Simulation summary

KMoTeO₆ (P-31c, #163); r2SCAN meta-GGA; electron mass (in the ab plane): 1.2 m_e
magnesium tantalum nitride MgTa₂N₄ (Cmcm, #63); r2SCAN meta-GGA; electron mass (along a): 0.35 m_e; electron mass (along c): 1.4 m_e; electron mass (along b): 1.6 m_e
silver indium fluoride Ag₅In₂F₁₂ (C2/m, #12); r2SCAN meta-GGA; electron mass (along b): 1.4 m_e
CdGaSbS (R3m, #160); r2SCAN+rVV10; electron mass (in the ab plane): 0.14 m_e; electron mass (along c): 0.11 m_e
C14H18ClNO2 (P-1); r2SCAN+rVV10; electron mass (at 2° from a): 1.2 m_e; electron mass (at 10° from b): 5.8 m_e
Be2Te7Cl6 (Pnnm); r2SCAN+rVV10; electron mass (along a): 0.60 m_e; electron mass (along c): 5.5 m_e; electron mass (along b): 18 m_e
Ca₂BiSbO₆ (P2₁/m, #11); r2SCAN meta-GGA; electron mass (at 12° from [10−1]): 0.42 m_e; electron mass (at 14° from [101]): 0.66 m_e; electron mass (along b): 0.93 m_e
Cu₂CoSiO₅ (C2/m, #12); r2SCAN+U; electron mass (along a): 5.7 m_e; electron mass (along b): 8.8 m_e